Calculated properties

[optB88-vdW] Pb1 S4 Si1 [No. 82] (remark: doubtful: it relaxed to a cell whose proportions differ from the given one's by over 8%): conduction-band effective mass = 0.41 m₀
[r²SCAN] In1 Ni1 Pt2 [No. 123]: magnetic moment per atom = 0.21 Bohr magnetons per atom
[MACE-MPA-0+D3(BJ) (machine-learned potential)] Cu2 O4 Sc1 Y1 [No. 164]: formation enthalpy = -2.47 eV per atom
[GGA-PBEsol] Na2TaBiO6 [R3], +1.6% biaxial strain in the (10-10) plane, other dimensions held: static dielectric constant ε_0 = 65.6
[r²SCAN] stannite Cu2CdSiTe4 [I-42m], -3% uniaxial strain along [100] (remark: without LO-TO splitting): highest Γ-point phonon frequency = 354 1/cm
[HSE12] Cu1 Nb2 [No. 140]: DOS within ~0.2 eV of E_F = 0.495 states/eV per atom
[r2SCAN+D3(BJ)] As1 Hg1 P1 [No. 156]: unit cell dimension a = 3.411 Å, c lattice constant = 7.437 Å, mass density = 6.792 g/cm3, ⟨d_NN⟩ = 2.711 Å, average distance from As to its 3 nearest neighbors = 2.362 Å
[GGA-PBEsol] Al2 Ga1 In1 P4 [No. 115]: calculated E_gap = 1.46 eV
[r²SCAN] Nb1 Ru3 [No. 139]: formation enthalpy = -0.09 eV per atom
[HSE] As1 Ge1 V1 [No. 107] (remark: doubtful: the run may have ended in a false, metastable or unconverged electronic or spin state; without LO-TO splitting): highest Γ-point phonon frequency = 271 1/cm
[r2SCAN+D3(BJ)] S8 Sn1 Ta2 V1 [No. 25]: formation enthalpy = -0.91 eV per atom
[GGA-PBEsol] Bi1 Cl6 Cs1 Cu2 [No. 148], [0001] axis strained uniaxially by -3%: calculated direct band gap = 2.039 eV
[r²SCAN] Mn2SnO4 [Cmmm] (remark: doubtful): harmonic mean of the directional hole effective masses = 1.136 m₀
[r²SCAN] Co1 Mn1 [No. 221], +1.2% (110) biaxial strain: magnetic moment per atom = 2.03 Bohr magnetons per atom
[optPBE-vdW] S3 Se3 Si2 Ti1 [No. 156]: formation enthalpy = -0.73 eV per atom
[HISS] Ag1 Nb2 Ru1 [No. 123]: calculated E_gap = 0.00 eV
[MACE-MPA-0 (machine-learned potential)] Ba1 O7 Si2 Zr1 [No. 5]: modulus of rigidity (Hill average) = 58.33 GPa, isotropic Young's modulus in the Voigt–Reuss–Hill (VRH) scheme = 152.4 GPa, ν_VRH = 0.307, longitudinal acoustic velocity (polycrystalline average) = 6.997 km s⁻¹, transverse elastic wave velocity in the polycrystal = 3.695 km s⁻¹, Debye temperature from elastic constants = 510.0 K
[HSE] FeCo2Pt [P4/mmm]: wavenumber of the lowest-lying optical phonon at the Brillouin zone centre (negative if imaginary) = 151.3 1/cm
[GGA-PBEsol] Mg4ZnO5 [I4/mmm], at 6 GPa: wavenumber of the lowest-lying optical phonon at the Brillouin zone centre (negative if imaginary) = 135.9 1/cm, average lattice thermal conductivity at 300 K = 26.91 W m-1 K-1, κ_L (⊥ c, 300 K) = 30.26 W m-1 K-1, directionally averaged lattice thermal conductivity at 300 K without isotope scattering = 28.53 W m-1 K-1
[HSE] CdZn3S2Se2 [Pm]: avg. NN distance at the Cd site (4 neighbors) = 2.562 Å
[HSE12+SOC] Ti2GeSi [Pmma]: average volume per atom = 17.2 Å3/atom
[GGA-PBEsol] In1 K1 Mg2 S2 Se2 [No. 42] (remark: doubtful): harmonic mean of the directional hole effective masses = 0.970 m₀
[GGA-PBEsol] Mo3 Ta4 W2 [No. 164]: wavenumber of the lowest-lying optical phonon at the Brillouin zone centre (negative if imaginary) = 101.7 1/cm, e-ph resistivity at 300 K (I ∥ ab) = 4.815 μΩ·cm, phonon contribution to the c-axis resistivity at 300 K = 6.228 μΩ·cm, electron-phonon coupling strength λ = 0.234, 300 K electron mean free path = 17.05 nm
[PET-OMat-S (machine-learned potential)] V3Mo5 [P4/mmm], at 16 GPa (remark: without LO-TO splitting): highest Γ-point phonon frequency = 324 1/cm